Computed values

MgEr/Si(001) stack by DFT (r2SCAN) → interface energy -0.72 J/m²
tetragonal SrCu2O2(100) covered by tetragonal CuAl2(211) by r²SCAN+rVV10 (remark: this method failed a lab check: work of separation) → work of separation 2.18 J/m²